Formula & Space group & Theory & κ$_{ph}$ anisotropy (most conductive over least conductive direction) at T = 300 K in r2SCAN & Lattice thermal conductivity along the least conductive direction at 300 K (r2SCAN) [W m-1 K-1] & r2SCAN average phonon linewidth-to-frequency ratio at 300 K [%] & Lattice contribution to the thermal conductivity at 300 K, maximized over direction (Boltzmann equation, r2SCAN functional) [W m-1 K-1] & Cutoff MFP giving half of the total lattice thermal conductivity at 300 K by the BTE with the r2SCAN meta-GGA [nm] & Isotopically pure average lattice thermal conductivity at 300 K (r2SCAN, BTE) [W m-1 K-1] \\
\hline
YCuS2 & Pnma & r2SCAN meta-GGA & 1.4 & 1.45 & 5.8 & 1.98 & 26.8 & 1.71 \\
monoclinic CaCo$_{2}$PtO$_{6}$ & C2 & r2SCAN meta-GGA & 6.1 & 4.67 & 0.6 & 28.61 & 70.3 & 20.73 \\
orthorhombic RbZnAlP$_{2}$ & Cccm & r2SCAN meta-GGA & 2.8 & 1.19 & 2.5 & 3.37 & 11.9 & 2.37 \\